* triclinic C$_6$H$_5$FN$_2$ (space group No. 2), external pressure of 4 GPa: r2SCAN+D3(BJ) (remark: doubtful) mean electron effective mass 4.06 m_e
* tetragonal SrVO$_2$H (space group No. 123): PBEsol formation energy -2.1 eV/atom